| formula | case | theory | remark | nuclear quadrupole interaction constant C_Q(¹¹⁵In) [MHz] |
|---|---|---|---|---|
| amorphous InGaZnO4 | In atom (bonded to 5 O at 2.05 to 2.20 Å), defect-free, quenched sample 5 | LAK on r²SCAN geometries | such values missed their lab check, which had only other elements; a learned potential made the glass | -100 |